Q: What does PBEsol ΔSCF on r²SCAN+rVV10 geometries give for an F atom (bonded to C, and to Al of the surface) of intact adsorbed CF4 on clean α-Al2O3(0001) (coverage 0.73 per nm²) (remark: its lab check passed, but had no case like this)?
A: The F 1s XPS binding energy referred to the vacuum level of the surface before adsorption and calibrated to a single measured peak is 695.08 eV.

Task: estimate the HSE06 result for Re_Mo–V_S complex in free-standing monolayer 2H-MoS2 (remark: such sites, shapes and spins missed their lab check).
Answer: total magnetic moment (spin only) in charge state +1 0.0 μB, Re–S bond length to the nearest neighbor (q = +1) 2.33 angstrom, net atomic charge of Re from Bader analysis, charge state +1 0.80 e, total magnetic moment (spin only) in charge state 0 1 μB, Re–S bond length to the nearest neighbor (q = 0) 2.33 angstrom and net atomic charge of Re from Bader analysis, charge state 0 0.83 e

Task: estimate the LAK on r²SCAN geometries result for a Ga atom (with a share of the trapped electrons; neighbours O at 1.87, 1.87, 2.16 and 2.34 Å; nearest metal Ga at 2.68 Å; 1.59 Å from the defect) at an O vacancy (charge 0; the missing O was bonded to 2 Ga and 1 Zn; nearest metals Ga at 1.6 Å, Ga at 1.6 Å, Zn at 2.4 Å, Zn at 3.2 Å and Zn at 3.6 Å) in amorphous InGaZnO_x (In/Ga/Zn molar ratio 1/1/2) (remark: such values missed their lab check; a learned potential made the glass).
Answer: ⁷¹Ga C_Q 29.7 MHz and EFG tensor asymmetry 0.53

Q: What does transition-state theory on HSE06-D3(BJ)//r²SCAN+rVV10 give for the reaction Mo(CO)6 → Mo(CO)5* + CO at a full inhibitor layer of bis(dimethylamino)dimethylsilane (bound by SiMe2(NMe2)2 + H* → SiC4H12N* + C2H7N; 2.1 per nm²), less one molecule per cell, on a-SiO2 with a surface OH coverage of 4.1 per nm² (1.45 nm² cell, gas at 10 Pa) (remark: not checked against measurements; one patch of a glass that a learned potential made; the reference layer relaxed to a lower form; the slab has a lower form; with estimated vibrations)?
A: The log10 of the net turnover frequency in s⁻¹ at 150 °C, neglecting competing reactions is -9.7, the log10 of the net turnover frequency in s⁻¹ at 250 °C, neglecting competing reactions is -7.8 and the log10 of the net turnover frequency in s⁻¹ at 350 °C, neglecting competing reactions is -6.5.

Task: estimate the a collision-limit estimate on ωB97M-V//PBE0-D3(BJ) result for the gas-phase reaction TaEtCl4 → TaEtCl3 + Cl (remark: not checked against measurements).
Answer: upper bound on log10(k∞/s⁻¹) at 200 °C -23.0, upper bound on log10(k∞/s⁻¹) at 300 °C -16.0 and upper bound on log10(k∞/s⁻¹) at 400 °C -11.0

Q: What does r²SCAN+rVV10 give for Mo(NMe2)4 adsorbed on bare Cu(111) (coverage 0.67 per nm², intact)?
A: The slab deformation energy is 0.36 eV, the adsorbate contribution to the deformation energy is 2.61 eV, the adsorbate-surface interaction energy E_int at the adsorbed geometry is -4.86 eV and the adsorption energy contribution from nonlocal vdW correlation is -1.22 eV.

Task: estimate the HSE06 (relaxed in HSE06) result for amorphous Ga2O3 containing an O_i defect (at a site where it rests at charge 0 as a peroxide ion, with O bonded to Ga at 1.93 Å, Ga at 1.95 Å, and O bonded to Ga at 1.93 Å) (remark: a learned potential made the glass; not checked against measurements, and a related check on crystals missed; the RPA puts such levels lower in energy; one site in one model).
Answer: charge-state transition level (0/-2) under the CBM 1.26 eV

Task: estimate the B2GP-PLYP-D3(BJ)//ωB97X-D3(BJ) result for the gas-phase dissociation SnH(vinyl) → Sn(vinyl) + H (remark: not checked against measurements).
Answer: bond dissociation energy (BDE) at 0 K 2.53 eV

Task: estimate the r²SCAN+rVV10 result for the ligand transfer O* + TiF4 → O-TiF3* + F*, which hands F to a top Zn atom (originally bonded to 3 O) on bare wz-ZnO(10-10) (1.34 nm² cell) (remark: the saddle may be that of another motion).
Answer: ZPE correction to E_a (from the adsorbed state) 0.00 eV and zero-point contribution to the energy of the transition state above the separated reactants 0.03 eV

Q: What does ωB97M-V//ωB97X-D3(BJ) give for the gas-phase dissociation BBr3(SMe2)⁺ (in loosely held pieces) → BBr2(SMe2) + Br⁺ (remark: not checked against measurements; DFT may falsely share the charge between the ion's pieces)?
A: The energy of dissociation at 0 K is 6.71 eV.

Q: What does r2SCAN give for Ge on Zn's site in zinc-blende ZnS (space group F-43m) (in its lowest form at each charge) (remark: not checked against measurements)?
A: The defect relaxation volume in charge state +2 at E_F = E_VBM is 10.8 Å^3, the relaxation volume in charge state +2 with the Fermi level at the conduction band minimum is 29.6 Å^3, the change in formation energy per unit tensile biaxial strain in the (001) plane for charge state +2 with the Fermi level at the valence band maximum is -43 meV/% and the strain coefficient of the formation energy for uniaxial stress along [110], tension positive, charge state q = +2, E_F = VBM is -22 meV/%.

Task: estimate the B2GP-PLYP-D3(BJ)//ωB97X-D3(BJ) result for the vapor-phase elimination of atomic H from GeH(GeH3) to give Ge(GeH3) (remark: not checked against measurements).
Answer: bond dissociation energy (BDE) at 0 K 2.80 eV